| compound | symmetry | case | method | ionization potential [eV] |
|---|---|---|---|---|
| two-layer pseudowollastonite (CaSiO3) | - | (10-1) slab | r2SCAN meta-GGA | 7.1 |
| KNa2Sb | Fm-3m, No. 225 | (111) slab | r2SCAN meta-GGA | 2.2 |
| Sr4Al6O12Se | I-43m | (110) surface | r2SCAN+rVV10 | 3.8 |
| alpha-Y2Si2O7 | - | (100) slab | r2SCAN meta-GGA | 7.2 |